First-principles data

A scandium atom occupying a gallium lattice site complexed with a silicon atom occupying a gallium lattice site (Sc_Ga–Si_Ga) in GaN (charge state +1, C1 symmetry) was studied in DFT (r2SCAN), where its average distance between the defect Si atom and 4 neighboring N atoms equals 1.775 angstrom and its total spin moment m_spin equals 0 μ_B.